crystal	space group	system	functional	computed energy gap [eV]
RaBe(PO4)F	Cc	-	r²SCAN+rVV10	6.62
TiTe$_{7}$S$_{16}$	C2	ISPIN = 1	HSE06+D3	1.65